Q: What does r2SCAN give for Al2In2P2AsSb in Pmm2?
A: The effective mass of electrons is 0.12 m0.

Task: estimate the PBEsol+D3 result for In2SeS in Pmn21.
Answer: effective mass of electrons 0.22 m0

Q: What does PBE+D3 give for BiAsF10 in P4/m, no. 83?
A: The effective mass of electrons is 1.46 m0.

Task: estimate the LDA result for Sc2AlGaO6 in R3, no. 146 (remark: doubtful).
Answer: effective mass of electrons 0.83 m0

Task: estimate the r2SCAN+D3(BJ) result for a two-dimensional crystal of bismuth bromide in C2/m, no. 12 (1 layer).
Answer: effective mass of electrons 0.54 m0

Task: estimate the PBEsol result for In3Ga3Al2P8 in C2, no. 5.
Answer: effective mass of electrons 0.11 m0

Q: What does PBE give for WTeMo2O12 in Cm, no. 8?
A: The effective mass of electrons is 0.59 m0.

Q: What does SCAN give for SnGe4STe4 in R3m, no. 160?
A: The effective mass of electrons is 0.26 m0.